{"formula": "La2Br4ICl", "sg": "Amm2, No. 38", "case": "pressure: 2 GPa", "xc": "DFT (PBEsol)", "remark": "without LO-TO splitting", "highest phonon wavenumber at q = 0 (without LO–TO splitting) [1/cm]": 205}
{"formula": "CuVO3", "sg": "Cm, No. 8", "xc": "DFT (PBEsol)", "remark": "without LO-TO splitting", "highest phonon wavenumber at q = 0 (without LO–TO splitting) [1/cm]": 954}